Crystal  System  Method  Remark  Result
(100)-oriented silicon (2×1 surface, 1 NH2 + 1 H on each dimer, all NH2 on one side of the dimer row)  etch step (*Si)2(*SiH)Si(NH2) + HF(g) + H2O(g) → (*Si)(*SiH)SiF(NH2) + *SiH + H2O(g) (HF breaking the Si-Si back bond, with H2O as the proton's relay), 1.18 nm² cell  HSE06-D3(BJ)//r²SCAN+rVV10  its k-points omit Γ, so the gap may be too wide  bottom of the slab's unoccupied states relative to vacuum at the end of the step, with any evolved gas removed -2.81 eV
single W atom on free-standing monolayer 1H-WS2 with one S of the top layer substituted by O  -  HSE06+rVV10 on r²SCAN+rVV10 geometries  not checked against measurements; assumes that the spin changes freely; a lower state that displaces an atom of the sheet isn't counted  energy barrier for passing through the monolayer from its lowest-energy site 3.53 eV